First-principles data

At the DFT (r2SCAN) level, rhombohedral V₇MnO₁₂ in R3̄, no. 148 shows a net magnetization of 0.9 Bohr magnetons per atom.